First-principles data

[RPA+ on r2SCAN's orbitals] HfO2, Fe migration by the interstitial mechanism, monoclinic, charge +3, unpaired electrons: 3 (remark: If the spin changes on the way, to 5 unpaired electrons, the barrier in r2SCAN could be as low as 3.09 eV; If the spin changes on the way, to 5 unpaired electrons, the barrier in HSE06 could be as low as 2.86 eV; this method missed its lab check): migration barrier (in all three dimensions) = 3.43 eV
[r2SCAN] ZrO2 (P21/c), Nb migration by the vacancy mechanism, monoclinic, on Zr's site, paired with a vacancy of Zr, charge -3: migration barrier (along [0 0 1]) = 3.13 eV, top of the highest hop in which the guest moves = 3.13 eV, upper bound on the migration barrier (within the (1 0 0) plane) = 3.25 eV, upper bound on the migration barrier (in all three dimensions) = 4.07 eV
[HSE06] LiTaO3 (R3c), Pt migration by the interstitial mechanism, rhombohedral, charge 0: migration barrier (along [2 1 1]) = 0.75 eV
[RPA+ on r2SCAN's orbitals] corundum Al2O3, Ge diffusing interstitially, charge state 0 (remark: this method missed its lab check): migration barrier (within the (0 0 1) plane) = 2.05 eV
[r2SCAN] hexagonal La2O3, Va_La-mediated Sn_La diffusion, charge state -2 (remark: this method missed its lab check): migration barrier (within the (0 0 1) plane) = 1.52 eV
[r2SCAN on a learned potential's paths] Ti7ZrBa8O24 (I4mm), vacancy-mediated Ba self-diffusion, ion charge: 2, path: the easiest: migration barrier = 4.55 eV
[HSE06] ZnTe, P diffusing interstitially, charge state -1 (remark: The final single points moved r2SCAN's barrier by -0.15 eV, so it depends on the k-points, or on which electronic state a run finds; this method missed its lab check): migration barrier (at least along [1 0 -1]) = 0.55 eV
[CCSD(T) embedded in RPA+] ordered zinc-blende SiGe, Be diffusing interstitially, charge state +2 (remark: In this method r2SCAN's two structures are level within 0.03 eV, so they probably aren't its own minimum and saddle, and its own barrier may be higher; The region's orbitals weren't clearly set apart from the rest in both structures, so the two regions may not be alike; The program warned of embedding_orbital_count_uncertain): migration barrier (in all three dimensions) = 0.03 eV